Calculated properties

| Compound | Space group | System | Method | Remark | Calculated band gap [eV] | observed |
|---|---|---|---|---|---|---|
| TiMoN$_{2}$ | Amm2 | - | HISS | - | 0.0 | - |
| Sr$_{2}$SnO$_{3}$Se | Ama2 | - | evGW0@r2SCAN | - | 4.2 | - |
| Bi$_{2}$SiO$_{5}$ | Cmc2$_{1}$ | under biaxial strain of -0.5% in the (100) plane | HSE06 | - | 4.1 | - |
| HgSnZn$_{2}$Te$_{4}$ | I-4 | - | HSE06 | - | 0.5 | - |
| CuAl2-type Ta$_{2}$Ni | I4/mcm | under biaxial strain of +3% in the (001) plane | r2SCAN | - | 0.0 | unstrained Ta2Ni (C16, I4/mcm): band gap 0 eV (a metal, no gap) |
| TiSi$_{4}$C$_{5}$ | P3m1 | - | vdW-DF-cx | - | 1.0 | - |
| CsRbGeBr$_{4}$ | I4mm | under biaxial strain of -1% in the (110) plane | HSE06 | - | 1.7 | - |
| ZrMo$_{2}$S$_{8}$ | C2/m | - | HSE06+D3(BJ) | - | 0.0 | - |
| NaBeAs | P-6m2 | - | HISS | - | 1.3 | - |
| NbOCl2Br | C2/m | - | DD-r2SCANH | - | 3.9 | - |
| Ba$_{2}$InO$_{3}$Cl | P4/nmm | - | WC | - | 2.0 | - |
| Mg2Zn2S3Te | Amm2 | -1.2% uniaxial strain along [010] | r2SCAN | - | 1.6 | - |
| Ba$_{2}$ZnO$_{3}$ | Immm | - | MS-PBEl | - | 1.2 | - |
| HfTa$_{3}$C$_{4}$ | Cmmm | - | WC | - | 0.0 | - |
| InB$_{3}$Sb$_{4}$ | Cm | - | HISS | doubtful | 0.3 | - |
| ScZr$_{4}$ | I4/m | - | HSEsol | - | 0.0 | - |
| Cd$_{3}$Zn$_{2}$Se$_{2}$Te$_{3}$ | Imm2 | under biaxial strain of +1% in the (010) plane | HLE16 | - | 1.5 | - |
| CaNiC | P4$_{2}$/mmc | - | HSE06 | - | 0.0 | - |
| ZnHgSn$_{2}$O$_{6}$ | R3 | at the lattice parameters of ZnHgPb$_{2}$O$_{6}$ | WC | - | 0.0 | - |
| stannite CuZn2GaSe4 | I-42m | - | HISS+SOC | - | 2.3 | - |
| AgAlTe2 | I-42d | -0.8% biaxial strain in the (110) plane | HSE06 | - | 2.1 | unstrained AgAlTe2 (chalcopyrite, I-42d): band gap 2.35 eV |
| Be$_{2}$Zn$_{2}$TeS$_{3}$ | Cm | - | HSE06 | - | 3.0 | - |
| YScCu$_{2}$O$_{2}$Te$_{2}$ | P4mm | at the lattice parameters of YScCu$_{2}$O$_{2}$Se$_{2}$ | HSE06 | - | 1.6 | - |
| MgAgSe$_{2}$O$_{6}$ | C2/m | [100] axis strained uniaxially by +1.2% | r2SCAN-L | - | 0.0 | - |
| In2Al2PSb2As | Pmm2 | - | PBEsol | - | 0.2 | - |
| NaLi$_{5}$H$_{4}$At$_{2}$ | C222 | - | HSE06 | - | 3.9 | - |
| rock-salt TaC | Fm-3m | -1.5% biaxial (110) strain at constant perpendicular cell length | r2SCAN | - | 0.0 | - |
| Rb4SeTe | R-3m | - | mBEEF | - | 2.4 | - |
| antiperovskite Er$_{3}$InC | - | - | HSE06 | not the ground state | 0.0 | - |
| InGa2BSb3P | Cm | on the lattice of InGa2BAs3P | PBEsol | - | 0.0 | - |
| Al$_{4}$As$_{3}$Sb | Amm2 | - | HSE12s | - | 1.4 | - |
| Mg$_{3}$Al | Pm-3m | - | HSE06 | - | 0.0 | - |